Computed values

| Compound | Symmetry | Case | Method | Density of states within about 0.4 eV of the Fermi energy [states/eV per atom] |
|---|---|---|---|---|
| IrZnGa$_4$ intermetallic | I4/mcm, #140 | neutral vacant Zn site, 24 atoms/cell | HSEsol+SOC | 0.331 |
| Sc6In2O | Fm-3m | neutral In interstitial, 36-atom cell | HSE06 | 0.792 |